At the GGA-PBEsol level, SnGe₃S₂TeSe (Cm, No. 8) shows a ΔH_mix relative to SnGe₃S₂Se₂ (R3m) and SnGe₃S₂Te₂ (R3m) of 6.575 meV per atom.